{"formula": "LaLuO3", "sg": "No. 62", "xc": "DD-RSH-CAM with spin-orbit coupling", "calculated DD-RSH-CAM direct–fundamental gap difference E_g,dir − E_g [eV]": 0.00}
{"formula": "AgMgGaSe3", "sg": "Cm", "xc": "DD-RSH-CAM with spin-orbit coupling", "calculated DD-RSH-CAM direct–fundamental gap difference E_g,dir − E_g [eV]": 0.05}
{"formula": "RbAlSiO4", "sg": "Pna21", "xc": "DD-RSH-CAM with spin-orbit coupling", "calculated DD-RSH-CAM direct–fundamental gap difference E_g,dir − E_g [eV]": 0.00}
{"formula": "defect chalcopyrite HgGa2S4", "sg": "I-4", "xc": "DD-RSH-CAM with spin-orbit coupling", "calculated DD-RSH-CAM direct–fundamental gap difference E_g,dir − E_g [eV]": 0.00}
{"formula": "KBO2", "sg": "No. 167", "xc": "DD-RSH-CAM", "calculated DD-RSH-CAM direct–fundamental gap difference E_g,dir − E_g [eV]": 0.00}
{"formula": "Lu2ZrO5", "sg": "No. 15", "xc": "DD-RSH-CAM with spin-orbit coupling", "calculated DD-RSH-CAM direct–fundamental gap difference E_g,dir − E_g [eV]": 0.10}
{"formula": "Sr3Al2O6", "sg": "No. 166", "xc": "DD-RSH-CAM with spin-orbit coupling", "calculated DD-RSH-CAM direct–fundamental gap difference E_g,dir − E_g [eV]": 0.02}
{"formula": "CaFe2O4-type SrIn2O4", "xc": "DD-RSH-CAM with spin-orbit coupling", "calculated DD-RSH-CAM direct–fundamental gap difference E_g,dir − E_g [eV]": 0.07}